Computed values

HSEsol gives a neutral Cu interstitial in lanthanum yttrium tantalum oxide LaYTa₂O₈ in C2, monoclinic (24-site supercell) a computed width of the largest electronic gap close to E_F of 2.768 eV, a computed electronic gap between occupied and empty levels of 0.721 eV, a total spin moment m_s of the cell of 0.999 Bohr magnetons and a largest local spin magnetic moment μ_spin of 0.158 Bohr magnetons.
DFT (PBEsol) predicts that a neutral Pt antisite on the Ni site in platinum nickel silicide PtNiSi₂ in Pmc2₁, orthorhombic (32-site supercell, all Δμ = 0 relative to the elemental phases) has an E_form of -0.17 eV.
DFT (r2SCAN) predicts that substitutional Al on the In site in InSn intermetallic in Pm3̄m, cubic (on 1 of 16 sublattice sites) (remark: doubtful) has a ΔE_sub of 0.19 eV.
DFT-LDA predicts that a (112̄0) slab of lanthanum gallium aluminum oxide La₂GaAlO₆ in R3̄, rhombohedral (film 8.1 angstroms in thickness) has an ionization energy of 6.51 eV.
DFT-LDA predicts that Ga₃Te₂S in C2/m, monoclinic (remark: doubtful: it includes the strain energy of another functional's geometry) has an E_f of -0.41 eV/atom.
DFT (PBEsol) gives the (001) surface of NiO in Fm-3m (6.1 Å film) (remark: not the ground state) a surface energy γ of 0.66 J m⁻².
DFT (PBEsol) gives a (112̄0) slab of 1H-CaAlSi (film 16.8 angstroms in thickness) (remark: doubtful: it includes the strain energy of another functional's geometry) a surface energy γ of 1.12 J m⁻².
DFT (PBEsol) predicts that hcp Tc in P63/mmc has a unit-cell parameter a of 2.722 Å, a unit cell dimension c of 4.355 Å, a D_calc of 11.63 g/cc, a mean distance to the closest neighbouring atom of 2.685 Å and a minimum nearest-neighbour distance of 2.685 Å. In experiments on it, a = 2.741, c = 4.397 Å (hcp) and the density is 11.5 g/cm³ (hex).
rSCAN predicts that a neutral vacant Y site in YB₄ (yttrium tetraboride) in P4/mbm, tetragonal (40-site supercell) has a DOS within ~0.4 eV of E_F of 0.129 states/eV per atom.
DFT (PBEsol) predicts that Li2GaAlO4 in C2/m has a unit-cell parameter a of 9.685 Å, a lattice constant b of 2.858 Å and a unit cell dimension c of 4.965 Å.
DFT (PBEsol) predicts that the (11-20) surface of GeSi2 in P3m1 (7.8 Å film, hydrogen-capped) has a slab thickness between the outermost non-H nuclei of 5.858 Å and a minimum interatomic distance excluding H atoms of 2.342 Å.
DFT (PBEsol) gives GeSb2Se4 in R-3m a DOS within ~0.4 eV of E_F of 0.403 states/eV per atom.